Calculated properties

Crystal	Case	Theory	Remark	E_B(Si 2p3/2) (adsorbate-free surface E_vac = 0, calibrated to one experimental line) [eV]	Silicon 2p3/2 core-electron binding energy shift (ΔCEBE) from the same level in the substrate [eV]
4H-SiC (11-20), clean	Si atom (in C4H12NSi; bonded to 2 C and N, and to C of the surface) of reacted SiMe3(NMe2) (split into C4H12NSi (on C and Si) and CH3 (on Si)), areal coverage of 0.93 per square nanometer	HSE06 ΔSCF on r²SCAN+rVV10 geometries	its lab check passed, but had no case like this; other products may be lower	106.86	1.29